Simulation summary

## Zr<sub>2</sub>TaRu<sub>6</sub>In<sub>3</sub> [Cmmm, orthorhombic]
DFT-PBEsol results
longitudinal acoustic velocity (polycrystalline average): 5.397 km s⁻¹
v<sub>t</sub> (polycrystal): 2.869 km s⁻¹
Debye characteristic temperature from elastic data: 376.7 K

## ordered In<sub>0.5</sub>Ga<sub>0.5</sub>S [Pmn2<sub>1</sub>, orthorhombic]
DFT-PBEsol results
ρ: 4.838 g/cm3
average nearest-neighbor distance: 2.382 Å
a: 3.770 Å
c-axis length: 10.14 Å
mean separation ⟨d⟩ between indium and its 4 closest neighbors: 2.571 Å
mean separation ⟨d⟩ between gallium and its 4 closest neighbors: 2.420 Å

## FrKBrCl [P2/m]
DFT-PBEsol results
isotropic shear modulus μ (Hill approximation): 6.85 GPa
aggregate Young's modulus Y (VRH): 17.71 GPa
highest Γ-point phonon frequency of the simulation cell: 132.4 cm^-1
ΔH<sub>mix</sub> relative to FrKCl<sub>2</sub> (R-3m) and FrKBr<sub>2</sub> (R-3m): 8.041 meV atom⁻¹
Poisson's ratio from the Hill-averaged bulk and shear moduli: 0.292
longitudinal acoustic velocity (polycrystalline average): 2.421 km s⁻¹

## Al2B2P3As [P3m1], +4.5% shear strain between [0001] and [11-20]
DFT-PBEsol results
softest optical mode frequency at q = 0 (negative if unstable): 55.85 cm^-1

## SrCaZn<sub>4</sub>Bi<sub>4</sub> [C2/m, monoclinic]
SevenNet-l3i5 (machine-learned potential) results
mean atomic volume: 29.4 Å³ per atom

## SnTi2O [Cmmm]
LDA+SOC results
computed band-gap energy: 0.00 eV

## LaSc<sub>2</sub>NC<sub>2</sub> [P-3m1, trigonal]
DFT-r2SCAN results
mean atomic volume: 14.5 Å³ per atom

## GaAl<sub>3</sub>P<sub>2</sub>Sb<sub>2</sub> [R3m, rhombohedral]
AM05 results
remark: doubtful: it includes the strain energy of another functional's geometry
E<sub>f</sub>: -0.20 eV per atom

## Ta<sub>2</sub>NbN<sub>3</sub> [Amm2, orthorhombic]
DFT-r2SCAN results
DOS within ~0.2 eV of E<sub>F</sub>: 0.034 states/eV per atom

## ordered Cd<sub>0.4</sub>Zn<sub>0.6</sub>O [Cm, monoclinic]
DFT-r2SCAN results
mean atomic volume: 13.4 Å³ per atom

## Cd<sub>2</sub>MnTe<sub>3</sub> [P6<sub>3</sub>mc, hexagonal]
DFT-HSE06 results
remark: not the ground state
conduction-band effective mass: 0.11 m₀

## Ag3AsSe4 [P-43m], -0.8% biaxial strain in the (111) plane
PET-OMAD-S (machine-learned potential) results
mean atomic volume: 25.1 Å³ per atom